Calculated properties

Crystal; Symmetry; System; Theory; Mean atomic volume [Å³ per atom]
CuIr2Hf3; P4/mmm; -; optB86b-vdW; 17.1
IrSF; P3m1; at 4 GPa; r2SCAN+D3(BJ); 14.3
Zn2Mg3Se5; I-4m2; +1% uniaxial strain along [110]; optB88-vdW; 25.5
AgAlSeS; P3m1; -; rMS-RPBEl; 20.1
Zr2HfC2; C2/m; -; DFT (r2SCAN); 15.4
NbWS4; P-6m2; -; rVV10; 19.3
cubic perovskite rubidium calcium bromide; -; -; DFT (r2SCAN); 36.6
In3NAsSb; Cm; -; DFT (PBEsol); 25.4